1. InSbTe2 [R3m]: Boltzmann equation in the hybrid HSE06+D3 (remark: relaxed again to a volume 10% smaller than its try's) proportion of lattice thermal conductivity due to interband phonon tunnelling at 300 K (Boltzmann transport, HSE06) 14.00 %, mean relative phonon linewidth at 300 K (BTE, HSE06) 3.97 %